Relaxed structures from a DFT study of a free-standing 1.32 nm diameter [100] nanowire of ZrSi2 (Cmcm); 30 atoms per repeat

They can include metastable forms, forms that only their symmetry keeps from distorting, and reference structures, such as a clean host or a free molecule. Many lattices were held, and may come from another functional.

A wire (20 Si and 10 Zr atoms), relaxed in PBEsol:
30
Lattice="3.689 0 0 0 23.5 0 0 -11.75 20.3516" pbc="T F F"
Si 0 4.505 4.475
Si 1.844 6.268 5.038
Si 0 7.861 5.374
Si 1.844 3.634 5.824
Zr 0 5.749 7.235
Zr 0 9.627 7.372
Zr 0 2.174 7.477
Si 1.844 7.721 7.688
Si 1.844 3.993 8.193
Si 1.844 11.488 8.183
Si 1.844 0.317 8.362
Si 1.844 5.966 9.45
Si 1.844 9.498 9.479
Si 1.844 2.239 9.756
Zr 0 7.708 10.217
Zr 0 11.303 10.215
Zr 0 4.142 10.307
Zr 0 0.478 10.411
Si 1.844 7.754 12.344
Si 0 9.561 12.323
Si 1.844 11.252 12.314
Si 1.844 4.151 12.424
Si 0 5.96 12.384
Si 1.844 0.613 12.512
Si 0 2.304 12.456
Zr 1.844 9.546 14.378
Zr 1.844 2.441 14.5
Zr 1.844 5.995 14.49
Si 0 7.858 15.004
Si 0 4.147 15.088

A wire (20 Si and 10 Zr atoms), relaxed in r2SCAN:
30
Lattice="3.689 0 0 0 23.5 0 0 -11.75 20.3516" pbc="T F F"
Si 0 4.528 4.387
Si 1.844 6.293 4.933
Si 0 7.864 5.283
Si 1.844 3.681 5.769
Zr 0 5.735 7.161
Zr 0 9.638 7.31
Zr 0 2.134 7.443
Si 1.844 7.725 7.663
Si 1.844 3.98 8.142
Si 1.844 11.502 8.164
Si 1.844 0.269 8.36
Si 1.844 5.954 9.386
Si 1.844 9.5 9.418
Si 1.844 2.225 9.677
Zr 0 7.706 10.223
Zr 0 11.304 10.22
Zr 0 4.137 10.311
Zr 0 0.469 10.434
Si 0 9.58 12.345
Si 0 5.956 12.417
Si 1.844 7.749 12.378
Si 1.844 11.273 12.367
Si 0 2.293 12.485
Si 1.844 4.153 12.451
Si 1.844 0.607 12.567
Zr 1.844 9.531 14.424
Zr 1.844 2.464 14.556
Zr 1.844 5.992 14.563
Si 0 7.867 15.168
Si 0 4.142 15.268
